Computed values

1. gaseous AsH2Ph, name: phenylarsine: G0W0@ωB97X-D3(BJ)//ωB97X-D3(BJ) binding energy of occupied level 1 (counted from the highest, with levels of like energy grouped) 9.3 eV, binding energy of occupied level 2 (counted from the highest, with levels of like energy grouped) 9.7 eV, binding energy of occupied level 3 (counted from the highest, with levels of like energy grouped) 11.5 eV, binding energy of occupied level 4 (counted from the highest, with levels of like energy grouped) 12.4 eV, binding energy of occupied level 5 (counted from the highest, with levels of like energy grouped) 12.4 eV, binding energy of occupied level 6 (counted from the highest, with levels of like energy grouped) 13.1 eV
2. gaseous InCl3(PH3), name: trichloro(phosphine)indium: G0W0@ωB97X-D3(BJ)//ωB97X-D3(BJ) binding energy of occupied level 1 (counted from the highest, with levels of like energy grouped) 11.3 eV
3. gaseous RhH(OAc)2, name: bis(acetato)hydridorhodium: G0W0@ωB97X-D3(BJ)//ωB97X-D3(BJ) (remark: not checked against measurements) binding energy of occupied level 1 (counted from the highest, with levels of like energy grouped) 9.4 eV, binding energy of occupied level 2 (counted from the highest, with levels of like energy grouped) 9.7 eV, binding energy of occupied level 3 (counted from the highest, with levels of like energy grouped) 10.9 eV, binding energy of occupied level 4 (counted from the highest, with levels of like energy grouped) 11.5 eV, binding energy of occupied level 5 (counted from the highest, with levels of like energy grouped) 12.0 eV, binding energy of occupied level 6 (counted from the highest, with levels of like energy grouped) 12.2 eV
4. gaseous SbF4, name: antimony tetrafluoride: G0W0@ωB97X-D3(BJ)//ωB97X-D3(BJ) (remark: not checked against measurements) binding energy of occupied level 1 (counted from the highest, with levels of like energy grouped) 11.6 eV, binding energy of occupied level 2 (counted from the highest, with levels of like energy grouped) 15.4 eV, binding energy of occupied level 3 (counted from the highest, with levels of like energy grouped) 15.8 eV, binding energy of occupied level 4 (counted from the highest, with levels of like energy grouped) 16.3 eV, binding energy of occupied level 5 (counted from the highest, with levels of like energy grouped) 17.0 eV, binding energy of occupied level 6 (counted from the highest, with levels of like energy grouped) 17.6 eV
5. gaseous WF6(NMe3), name: hexafluoro(trimethylamine)tungsten: G0W0@ωB97X-D3(BJ)//ωB97X-D3(BJ) (remark: not checked against measurements) binding energy of occupied level 1 (counted from the highest, with levels of like energy grouped) 11.6 eV, binding energy of occupied level 2 (counted from the highest, with levels of like energy grouped) 13.7 eV, binding energy of occupied level 3 (counted from the highest, with levels of like energy grouped) 13.8 eV, binding energy of occupied level 4 (counted from the highest, with levels of like energy grouped) 14.1 eV, binding energy of occupied level 5 (counted from the highest, with levels of like energy grouped) 14.1 eV, binding energy of occupied level 6 (counted from the highest, with levels of like energy grouped) 14.4 eV
6. gaseous PtCl2, name: platinum dichloride: G0W0@ωB97X-D3(BJ)//ωB97X-D3(BJ) (remark: not checked against measurements) binding energy of occupied level 1 (counted from the highest, with levels of like energy grouped) 10.6 eV, binding energy of occupied level 2 (counted from the highest, with levels of like energy grouped) 10.9 eV, binding energy of occupied level 3 (counted from the highest, with levels of like energy grouped) 11.0 eV, binding energy of occupied level 4 (counted from the highest, with levels of like energy grouped) 11.0 eV, binding energy of occupied level 5 (counted from the highest, with levels of like energy grouped) 11.9 eV, binding energy of occupied level 6 (counted from the highest, with levels of like energy grouped) 12.0 eV
7. gaseous WMe4, name: tetramethyltungsten: G0W0@ωB97X-D3(BJ)//ωB97X-D3(BJ) (remark: not checked against measurements) binding energy of occupied level 1 (counted from the highest, with levels of like energy grouped) 6.9 eV, binding energy of occupied level 2 (counted from the highest, with levels of like energy grouped) 10.0 eV, binding energy of occupied level 3 (counted from the highest, with levels of like energy grouped) 10.3 eV, binding energy of occupied level 4 (counted from the highest, with levels of like energy grouped) 11.1 eV, binding energy of occupied level 5 (counted from the highest, with levels of like energy grouped) 11.4 eV, binding energy of occupied level 6 (counted from the highest, with levels of like energy grouped) 13.4 eV